r²SCAN run on Cd5Hg3S4Se4 (R3m), chlorine atom occupying a selenium lattice site (Cl_Se) (site 2 of 4), on 1 of 12 sublattice sites finished: lattice parameter a = 4.262 Å, lattice parameter c = 84.05 Å, average of the 4 shortest interatomic distances from the doping site = 2.920 Å, ΔV_atom/V_atom = 0.837 %
r²SCAN run on Na2MgIrO4 (P2/m), N substituting for O (6-fold site), 12.5% N finished: lattice parameter a = 5.254 Å, b-axis length = 3.144 Å, lattice parameter c = 5.569 Å, average of the 6 shortest interatomic distances from the doping site = 2.263 Å, ΔV_atom/V_atom = 1.573 %
HSE run on TeO2 (Fdd2) finished: lattice parameter a = 8.285 Å, b-axis length = 10.36 Å, lattice parameter c = 4.580 Å, ρ = 5.394 g/cm³, mean nearest-neighbor separation = 1.871 Å, smallest interatomic separation = 1.871 Å [lab value: TeO2 (phase not stated): density 5.91 g/cm³ (one of two forms listed, form not named)]
r²SCAN run on TiNb8 (I4/mmm), Mo substituting for Nb (next to 6 Nb and 2 Ti), 1 in 24 finished: lattice parameter a = 9.871 Å, lattice parameter c = 3.290 Å, average of the 8 shortest interatomic distances from the doping site = 2.785 Å, ΔV_atom/V_atom = -0.559 %